Computed values

- bare Mo(110) versus AlN(0001), with NH2 on three in four of the top Al atoms and NH3 on the rest, initial uptake of MoCl5 after the inhibitor ethanol (100 Pa; a full layer wherever it stays), partial pressure of the precursor: 10 Pa: transition-state theory on optB88-vdW//r2SCAN+rVV10 (no better than guessing on published processes) (remark: r2SCAN+rVV10 missed its lab check on sticking probabilities; first steps on ideal surfaces, not a film's selectivity; this approach missed its lab check on selectivity; uptake on AlN may be too low; uptake on Mo(110) is rough) base-10 logarithm of the uptake rate on Mo(110) relative to AlN at 250 °C 2.9, base-10 logarithm of the uptake rate on Mo(110) relative to AlN at 400 °C 3.4, base-10 logarithm of the uptake rate on Mo(110) relative to AlN at 550 °C 3.5